Computed values

## rhombohedral Si2CGe (R3m), biaxially strained by +1.6% in the (0001) plane
DFT-PBE results
computed band gap: 0.00 eV

## Sn5S3Se7 (P3m1), -3% biaxial strain in the (0001) plane
HSE06@PBE results
computed band gap: 1.05 eV

## monoclinic SnO2 (P21)
DFT-r2SCAN results
computed band gap: 2.65 eV
experiment: SnO2 (P42/mnm): band gap 3.6 eV (n-type)

## tetragonal Ta2Si3C5 (I-4m2), biaxially strained by +1.6% in the (001) plane
DFT-PBEsol results
computed band gap: 0.00 eV

## YInSi2O7 (C2)
DFT-PBEsol results
computed band gap: 3.40 eV

## tetragonal NaSb (P4/mmm)
AM05 results
computed band gap: 0.00 eV
experiment: NaSb (P21/c): band gap 0.82 eV

## rhombohedral BaTiO3, -4.5% strain applied along the [0001] axis
GW (G0W0@PBEsol) results
computed band gap: 3.45 eV
experiment: unstrained BaTiO3 (P4mm): band gap 3.25 eV

## tetragonal InHF2 (P4/mmm), biaxially strained by +1.5% in the (001) plane
GW (G0W0@PBE) results
computed band gap: 2.99 eV

## antifluorite K2S
DFT-HSE06 results
computed band gap: 3.31 eV

## orthorhombic ZrHf3O8 (Cmmm), shear strain of +1.8% between the [001] and [100] directions
DFT (LDA) results
computed band gap: 3.49 eV

## zincblende ZnSe, biaxially strained by +1% in the (111) plane
GW (G0W0@LDA) results
computed band gap: 1.70 eV
experiment: unstrained ZnSe (F-43m): band gap 2.8 eV (bulk)

## trigonal In2GaSe4 (P3m1), in the In2GaS4 lattice
r2SCAN+D3(BJ) results
computed band gap: 0.00 eV